formula & system & theory & remark & stable charge across the gap of amorphous InGaZnO4 [e] \\
\hline
Sn-on-Ga substitutional defect near the amorphous Al$_{2}$O$_{3}$/amorphous InGaZnO$_{4}$ heterointerface & depth in a-InGaZnO$_{4}$ = 2.5 Å, relative to interface 2 & HISS & one site in one model; shallow levels aren't counted & 1 \\